Simulation summary

Calculations on intermetallic Pt7Ni5 [Pmm2] ((010) biaxial strain, ε = -2%) with MEAM (force field) yield a strain energy per atom of 9.260 meV per atom and a mean in-plane stress σ_∥ (positive = tensile) of -5.452 GPa.
With AM05, we obtain for KHCl2 [R-3m] (remark: doubtful) a harmonic average of the effective mass of holes over crystal directions of 2.146 mₑ.